DFT results

compound; space group; case; method; volume [Å³/atom]
Hg8Cd2Se3STe6; Pm, No. 6; -; PET-OMAD-S (machine-learned potential); 32
Co5V4Mg; P4/mmm, No. 123; -; SevenNet-0 (machine-learned potential); 13
CuAu3La4; Pmm2, No. 25; -; PET-OMat-S (machine-learned potential); 27
Zn6Fe; Fm-3m, No. 225; +3% (111) biaxial strain; DFT (PBEsol); 15